Simulation summary

We ran rVV10 on the neutral Rh vacancy in orthorhombic Ti$_{2}$Ru$_{3}$RhAl$_{2}$ [Pmm2, #25] (pure-element reservoirs, 32-atom supercell) (remark: doubtful: it includes the strain energy of another functional's geometry) and found that its defect formation energy is 2.6 eV.
When the (10-10) surface plane of trigonal Ba$_{2}$Ag [P-3m1, #164] (12.3 Å thick) is calculated with HSE06 (remark: doubtful), the density of electronic states g(E) within roughly 0.2 eV on either side of the Fermi level is 0.801 states/eV per atom.
When a film with its surfaces parallel to the (10-10) planes of TaAu$_{5}$ (t$_{film}$ ≈ 13 Å, surface ∥ parent {11-20}_hex, Cu replacing the outermost Au) is calculated with GGA-PBEsol, the density of electronic states g(E) within roughly 0.2 eV on either side of the Fermi level is 0.656 states/eV per atom.
When a (110) film of RuCuZn2 (about 8 Å thick, with Ni for the outermost Cu) is calculated with GGA-PBEsol, the density of electronic states g(E) within roughly 0.2 eV on either side of the Fermi level is 0.988 states/eV per atom.
When the (001) surface plane of monoclinic La$_{3}$Ru$_{2}$Cu$_{4}$ [C2/m, #12] (8.0 Å thick) is calculated with optB86b-vdW, the work function Φ is 3.5 eV.
When Bi replacing Se (site 1 of 4) in monoclinic TiSn$_{2}$S$_{2}$Se$_{4}$ [Cm, #8] (site fraction 1/12) is calculated with rVV10, the density of electronic states g(E) within roughly 0.4 eV on either side of the Fermi level is 0.283 states/eV per atom.
We ran r²SCAN on the (100) surface plane of orthorhombic BaCaSi [Pnma, #62] (8.4 Å thick) and found that its work function Φ is 3.6 eV.
We ran r2SCAN+rVV10 on cubic Ta$_{3}$NbNi$_{16}$Al$_{4}$ [P-43m, #215] (remark: doubtful: the cell and its end members may not have kept one structure) and found that its formation energy referenced to the F-43m phases of NbNi$_{4}$Al and TaNi$_{4}$Al is -0.179 meV per atom.